{"compound": "Ru-Sn compound Ru3Sn7", "space_group": "Im-3m", "method": "r2SCAN", "formation enthalpy [eV/atom]": -0.17}